silicon adatom on the silicon-terminated (130) face of C49-phase ZrSi2, ideal cut, lowest-energy termination | RPBE (remark: not checked against measurements; this ideal face wouldn't be stable in equilibrium) | ΔEf^eff vs. stoichiometric bulk at 300 °C -0.35 eV
wurtzite GaN [P63mc], In on Ga's site next to Mn on Ga's site, charge 0, spin 2, about Cs symmetry, nucleus: Mn with 4 N at 1.92 to 2.03 Å, part of the defect and with the most spin | PBEsol on HSE06 geometries (remark: not checked against measurements) | nuclear quadrupole coupling constant of ⁵⁵Mn 39.4 MHz
gaseous Y(SiH3)3, name: tris(silyl)yttrium | G0W0@ωB97X-D3(BJ)//ωB97X-D3(BJ) (remark: not checked against measurements) | vertical ionization energy from occupied level 1 (counted from the HOMO, degenerate levels as one) 8.7 eV | vertical ionization energy from occupied level 2 (counted from the HOMO, degenerate levels as one) 9.8 eV | vertical ionization energy from occupied level 3 (counted from the HOMO, degenerate levels as one) 12.0 eV | vertical ionization energy from occupied level 4 (counted from the HOMO, degenerate levels as one) 17.1 eV | vertical ionization energy from occupied level 5 (counted from the HOMO, degenerate levels as one) 33.5 eV | vertical ionization energy from occupied level 6 (counted from the HOMO, degenerate levels as one) 34.3 eV
a-InGaZnO (In:Ga:Zn = 3:1:2), O atom (bonded to 2 In and 1 Ga; 2.93 Å from the defect) at an O vacancy (charge +2; the missing O was bonded to 2 In and 1 Zn; nearest metals Zn at 2.2 Å, In at 2.6 Å, In at 2.6 Å, Zn at 2.9 Å and In at 3.1 Å) | DFT (r2SCAN) (remark: not checked against measurements; a learned potential made the glass; without the cell's charged background, about 0.2 eV higher per unit of positive charge; with the core hole its sign may differ) | initial-state contribution to the O 1s binding energy shift from the average over O atoms in the defect-free film -0.30 eV | initial-state O 1s core-level binding energy shift relative to the same atom in the defect-free structure 0.37 eV
structurally rearranged model of a-Si3N4 with F and NH species, one impact of a neutral 25 eV He atom, incident along the normal, on a line that passes 1.77 Å from H 0.7 Å above the top and 1.30 Å from N at the top, slab at 0 K | r²SCAN molecular dynamics (remark: one trajectory, not a mean; a learned potential made the glass) | kinetic energy of the remaining atoms at the end of the simulation (132 fs) 5.27 eV | ΔE_pot(t_end = 132 fs) 4.74 eV | energy transferred to the surrounding solid, modelled by damping, over the full 132 fs trajectory 1.39 eV
a-InGaZnO (In:Ga:Zn = 3:1:1), O atom (bonded to 3 In; 2.60 Å from the defect) at an O vacancy (charge +2; the missing O was bonded to 1 In and 2 Ga; nearest metals Ga at 2.1 Å, Ga at 2.2 Å, In at 2.8 Å, In at 3.4 Å and In at 3.5 Å) | DFT (r2SCAN) (remark: such values missed their lab check; a learned potential made the glass) | ¹⁷O C_Q 4.81 MHz | η (EFG) 0.41
a-InGaO (In:Ga = 1:1), In atom (neighbours O at 2.11, 2.14, 2.29, 2.31 and 2.35 Å; H at 1.80 Å; nearest metal Ga at 3.19 Å; 1.8 Å from the defect) at two interstitial H from a split H2 (charge 0; as one H on metal and a hydroxyl; the metals nearest to either H are In at 1.8 Å, Ga at 2.3 Å, In at 2.7 Å, In at 2.7 Å and In at 2.8 Å) | HSE06 ΔSCF on r²SCAN geometries (remark: not checked against measurements; a learned potential made the glass) | indium 3d core-level binding energy minus its mean value in the film without defects -0.38 eV
ferroelectric o-phase (Pca21) Hf0.5Zr0.5O2 (111) layer between two grounded Ru (0001) contacts, 6 cation planes thick, ordered alloy, hcp Ru strained to fit the film, abrupt single-domain model, polarization counted from cubic fluorite, with Zn in place of all the outermost cations and 1 O removed for each outermost cation at its top interface, polarized toward the top interface | r²SCAN+rVV10 (remark: not checked against measurements) | electric field in the film perpendicular to the interfaces (positive in the polarisation direction) 5.2 MV/cm
CdTe:Al (F-43m, N_Al = 2.3×10²⁰ cm⁻³, 1.56% of Cd sites), periodic array of neutral dopants, at the undoped r2SCAN+rVV10 lattice, no spin-orbit coupling | TASK on r²SCAN geometries (remark: not checked against measurements) | free-electron count per dopant 1
baddeleyite-type hafnium dioxide, Zr-S pair (Zr_Hf–S_O), charge -1, spin 1/2, on the O site with 3 Hf at a mean 2.08 Å, about C1 symmetry, nucleus: Hf with 7 O at 2.05 to 2.26 Å, 5.6 Å from the atom with the most spin | DD-PBE0 on HSE06 geometries (remark: hardly checked against measurements for such a metal; the isotropic part lacks core polarization) | A_iso(¹⁷⁷Hf) 6.81 MHz | ¹⁷⁷Hf dipolar HFC A_dip (A∥ = A_iso + 2A_dip) -0.17 MHz
the reaction Co(CO)3(NO)* → Co(CO)3* + NO* on Si-terminated CoSi2(111) precovered with 5.4 N per nm², 1.12 nm² cell | r²SCAN+rVV10//rev-vdW-DF2 (remark: the same calculation in rev-vdW-DF2 missed its lab check on clean surfaces' barriers; the surface itself rearranges; the layer rearranges into a higher form than its reference, and a lower one may exist; the layer has a lower arrangement that the search missed; the barrier may be too high, as the path starts above the reactants' lowest state; the saddle has no imaginary mode on a rigid slab; may include a further rebuilding of the surface; the layer is metastable) | forward activation barrier from the adsorbed reactant 0.61 eV
a-InZnO (In:Zn = 1:3), Zn atom (bonded to 4 O; 2.61 Å from the defect) at interstitial H (charge -1; as a hydroxyl; nearest metals Zn at 2.5 Å, Zn at 2.6 Å, Zn at 2.7 Å, Zn at 2.7 Å and In at 2.9 Å) | LAK on r²SCAN geometries (remark: such values missed their lab check; a learned potential made the glass; it may ionize in a larger cell; metals trap two of the electrons, and in HSE06 such forms are almost never as stable as charge +1; includes a lasting rearrangement of the glass) | zinc-67 quadrupolar coupling C_Q 28.4 MHz
Ga2O3 with an amorphous structure, H atom (neighbours Ga at 1.60 Å (which has 3 O), Ga at 1.98 Å (4 O); nearest O at 2.62 and 2.64 Å) at an O vacancy holding two H (charge 0; as two H on metals; the missing O was bonded to 3 Ga; nearest metals Ga at 1.7 Å, Ga at 2.1 Å, Ga at 2.9 Å, Ga at 3.2 Å and Ga at 3.5 Å) | LAK on r²SCAN geometries (remark: such values missed their lab check, which had only other elements; a learned potential made the glass) | ²H QCC (C_Q) 0.073 MHz | η (EFG) 0.29
monoclinic ZrO2 [P21/c], Nb on Zr's site next to interstitial F, charge +1, spin 1/2, about C1 symmetry, nucleus: Zr with 7 O at 2.05 to 2.28 Å, 4.27 Å from the atom with the most spin | r²SCAN on HSE06 geometries (remark: a lower, rearranged state exists) | ⁹¹Zr quadrupole coupling constant CQ -27.2 MHz | local spin population from Voronoi analysis 0.005 electrons
α-quartz silicon dioxide [P3221], Cu-Mg pair (Cu_i–Mg_Si), charge +2, spin 3/2, about C1 symmetry, nucleus: O with 1 Si at 1.68 Å and 1 Mg at 1.93 Å, 3.18 Å from the atom with the most spin | DD-PBE0 on HSE06 geometries | ¹⁷O isotropic hyperfine coupling constant -18.8 MHz | A_dip(¹⁷O) (A∥ = A_iso + 2A_dip) -45.3 MHz | ¹⁷O quadrupole coupling constant -15.6 MHz | local spin population from Voronoi analysis 0.914 electrons
isolated Ag(ads) on biaxially strained Cu(111) (ε = −3%, compressive) | DFT (PBEsol) (remark: not checked against measurements) | hopping barrier along the easiest diffusion direction 0.030 eV
a 5-atom Al cluster on TiN(111), with a full layer of F in the places of the next N, unreacted with the surface | r²SCAN+rVV10 (remark: this method missed its lab check; a lower flat form between the capping groups may have been missed; a larger cell may hold a lower, longer shape; rests on an intact structure that is metastable against reacting with the surface; an idealized termination) | energy difference between heaped or upright and flat-lying structures (former minus latter) -0.05 eV
the aqueous cleavage of the Si-O bond of Si(OH)3-OSi(CH3)3 (a cluster model of a silylated oxide or low-k film) by water (helped by H3PO4), 3 further explicit waters, etchant at 1 mol/L, associative path | ωB97M-V/C-PCM//B3LYP-D4 (remark: this method missed its lab check; the change with temperature is unreliable) | log10(k_Eyring/s⁻¹) per bond at 80 °C with 1 mol/L etchant -3.1 | log10(k_Eyring/s⁻¹) per bond at 160 °C with 1 mol/L etchant -2.3
alpha-quartz GeO2 [P3121], Ba on Ge's site | DFT (r2SCAN) (remark: this charge state isn't settled) | nearest-neighbour Ba–O distance, charge state -1 2.58 angstrom | distance of the Ba atom from the lattice site, charge -1 1.25 angstrom | nearest-neighbour Ba–O distance, charge state -2 2.53 angstrom | distance of the Ba atom from the lattice site, charge -2 0.37 angstrom
a-GaZnO (Ga:Zn = 5:1), Ga atom (with a share of the trapped electrons; neighbours O at 1.92, 1.93 and 1.96 Å; nearest metal Ga at 2.39 Å; 3.39 Å from the defect) at interstitial H (charge -1; as a hydroxyl; nearest metals Ga at 2.5 Å, Ga at 2.5 Å, Ga at 2.5 Å, Zn at 2.6 Å and Ga at 3.2 Å) | DFT (r2SCAN) (remark: such values missed their lab check; a learned potential made the glass; metals trap two of the electrons) | ⁷¹Ga quadrupole coupling constant (C_Q) -30.6 MHz | η (EFG) 0.17
cubic ordered Mg0.75Cd0.25Te [P-43m], interstitial W (W_i), an ordered alloy | r²SCAN+rVV10 (remark: the spin is unsure; a lower state may be missing) | unpaired-electron count n_unp at a net charge of +3 3 | unpaired-electron count n_unp at a net charge of 0 4 | on-site magnetic moment of W in the +3 charge state, integrated over the PAW sphere 2.55 μB | on-site magnetic moment of W in the 0 charge state, integrated over the PAW sphere 3.03 μB
atomic argon (one atom) on free-standing pristine ML 1H-WSe2 | rev-vdW-DF2 on r²SCAN+rVV10 geometries (remark: r2SCAN+rVV10 missed its lab check on the few such cases measured; bonds of the sheet break open; new bonds form within the sheet; partly strain, at r2SCAN+rVV10's lattice constant) | ΔE (free gas → permeation TS) 9.86 eV
a-InGaO (In:Ga = 2:1), O atom (bonded to 3 In and 1 Ga; 2.85 Å from the defect) at an O vacancy holding one H (charge +1; as H on metal; the missing O was bonded to 2 In and 1 Ga; nearest metals Ga at 1.9 Å, In at 2.1 Å, In at 2.2 Å, In at 3.4 Å and In at 3.6 Å) | LAK on r²SCAN geometries (remark: such values missed their lab check; a learned potential made the glass) | ¹⁷O C_Q 2.20 MHz
gas-phase protonolysis TS for Rh(CH2CHCH2)(CO)2 + CH3CH2OH → Rh(CH3CH2O)(CO)2 + CH3CHCH2, singlet path | ωB97X-D3(BJ) | Rh-C distance (breaking bond) 2.26 angstrom | Mayer bond order of the breaking Rh–C bond 0.65 | H-O distance (breaking bond) 1.27 angstrom | Mayer bond order of the breaking H–O bond 0.35 | r(Rh–O) for the bond being formed 2.03 angstrom | BO_Mayer(Rh–O) of the forming bond 0.40
Yb in place of Ga at the 180° domain wall on (21-30) in wurtzite GaN, an IDB* with a kink every 2½ cells, whose step moves those kinks, charge 0, one defect per 87 Å² of wall | r²SCAN+rVV10 | shortest Yb bond length at the most stable site at the domain wall 2.14 angstrom | net Bader charge of Yb at its preferred position at the wall 1.95 e | smallest Yb bond length, lower-energy domain 2.14 angstrom | Bader charge of Yb in its preferred domain 1.94 e
aqueous [WO(C4H4O6)(OH)(H2O)], square pyramidal, doublet, ligand bound by 1 alcohol O and 1 carboxyl O, protonated at alcohol O and carboxyl O; ligand, in any protonation state: L-tartrate | B3LYP-D4/C-PCM with 12 explicit outer waters | H-bond count with outer waters (solute as acceptor) 5
CuAu-I ordered In0.5Ga0.5As, technetium replacing gallium, In and Ga in alternate (001) planes (the real alloy is mostly random), charge 0, atom: As with 1 Tc at 2.40 Å, 1 Ga at 2.50 Å and 2 In at 2.65 Å, 2.4 Å from the defect | r²SCAN ΔSCF (remark: such values missed their lab check; one k-point can split like atoms by about 0.3 eV) | As 3d core-level shift relative to the perfect crystal -0.10 eV | As 3d BE shift due to initial-state effects, relative to the perfect lattice -0.03 eV | final-state contribution to the As 3d core-level shift relative to the perfect crystal -0.07 eV
interstitial H near the interface of Si3N4 with GaN of either polarity, 3.7 Å into the GaN from interface 1, the Ga face, (0001), of GaN against Si3N4, bonded to 1 N at charge +1, bonded to 2 Ga at charge -1 | hybrid DFT (HSE06) (remark: one site in one model; its depth differs with its charge) | M_tot (spin) for charge state -1 0.00 μB | nearest-neighbor distance of the H atom, to Ga, charge state -1 1.704 angstrom | atomic charge of H in the intrinsic atomic orbital basis, charge state -1 -0.23 e
amorphous-phase Sc2O3, one Ne atom, at one cell's lowest site, centred 2.08 Å from the nearest atom of the undisturbed glass, closest contact Ne to O 2.56 Å | r²SCAN+rVV10 (remark: not checked against measurements; a learned potential made the glass; bonds of the glass change) | solution energy E_sol (gas-phase reference, negative = bound) 0.28 eV | zero-point energy correction to the solution energy 0.03 eV
cubic cobalt [Fm-3m], (335) face, unreconstructed, vicinal to (111) | LDA on rescaled PBEsol geometries (remark: not checked against measurements) | electron work function 5.07 eV; vs experimental value: Co (fcc, Fm-3m): work function = 5 eV
a Si dangling bond (backed by three O) near the interface of SiO2 on Si(001) (model 4), 3.3 Å into the amorphous SiO2 from interface 1, total charge +1, reaction: Si-H + H on an anion → bare Si + H2 | HISS (remark: one path at one site in one model; the same calculation in HSE06 missed its lab check) | ΔEIS relative to a lone neutral dangling bond, H2 gas and a hole at Ev of Si -1.67 eV | relative energy of the transition state (zero: isolated neutral dangling bond + gaseous H2 + hole at the top of the Si valence band) -0.53 eV | FS energy vs. bare neutral DB, H2(g) and a hole at the Si VB edge -0.84 eV
hydroxylated wurtzite ZnO(0001), with 5.6 bridging OH per nm², N atom (bonded to 2 C and Hf; one of 2 alike) of intact adsorbed HfCp(NMe2)3, coverage 0.92 per nm² | HSE06 ΔSCF on r²SCAN+rVV10 geometries (remark: not checked against measurements; the slab has an unscreened polarization field; partly dissociated, with a bond stretched by over 18%; a bond of the surface opens) | N 1s core-level shift (CLS) vs. N bonded to 2 C and Hf in gas-phase CpHf(NMe2)3, averaged over 3 such atoms -3.03 eV